First-principles data

Compound  Space group  Theory  Extinction coefficient k of the film at 365 nm  Thin-film refractive index (n) at λ = 365 nm
rhodium vanadate  P4$_{3}$  r²SCAN+U with the gap of HSE06, with independent particles  1.89  2.62